First-principles data

When NaCl-type lithium iodide is calculated with BLYP (remark: negative for an imaginary frequency, though too near zero to be told from a real one), the zone-centre transverse optical phonon frequency is -29.4 cm-1. When it is measured, the zone-centre TO phonon is 144 cm⁻¹ (NaCl structure).